Computed values

crystal, symmetry, system, method, ΔE_sub [eV]
beta-ZrSi, Cmcm, "Zn substituting for Si, 1 in 12", SevenNet-l3i5 (machine-learned potential), 0.91
tetragonal PdTl2, No. 140, "Li_Pd defect, 1 in 8", r²SCAN, -0.05
tetragonal SrPd2GeP, No. 107, "Cd_Pd defect, 1 in 10", GGA-PBEsol, 1.08
rhombohedral Cu3NbS3Se, No. 160, "As_Se defect, 1 in 4", GGA-PBEsol, 1.74